Simulation summary

[r2SCAN meta-GGA] Sr₃GeO₅ [P4̄3m, cubic] (remark: signs depend on the cell's orientation): frequency-doubling coefficient d14 = 3.57 pm/V
[r2SCAN+rVV10] Ta₃SBr₇ [Cm, monoclinic], at 600 K: κ_ph ∥ a = 2.9 W/mK, phonon thermal conductivity along b = 2.9 W/mK, phonon thermal conductivity parallel to c = 1.7 W/mK
[r2SCAN meta-GGA] Li3FeN2 [Ibam]: Li root mean square displacement (1D RMSD) at 298 K = 0.105 Å, Fe root mean square displacement (1D RMSD) at 298 K = 0.064 Å, N root mean square displacement (1D RMSD) at 298 K = 0.072 Å
[r2SCAN with spin–orbit coupling] HPC-bismuth sesquioxide, mobile holes (h⁺): absolute Seebeck coefficient S(T = 600 K) at doping level N = 1e+18 cm⁻³ = 722 μV/K, absolute Seebeck coefficient S(T = 600 K) at doping level N = 1e+19 cm⁻³ = 523 μV/K, absolute Seebeck coefficient S(T = 600 K) at doping level N = 1e+20 cm⁻³ = 324 μV/K, absolute Seebeck coefficient S(T = 600 K) at doping level N = 1e+21 cm⁻³ = 124 μV/K